Calculated properties

Task: estimate the r²SCAN result for YCrF$_{6}$ (R$\bar{3}$, rhombohedral) (on the lattice of BiCrF6).
Answer: magnetic moment 0.4 μ_B/atom

Q: What does HSE give for La2CrMoO8 (C2) (+3% uniaxial strain along [001])?
A: The magnetic moment is 0.2 μ_B/atom.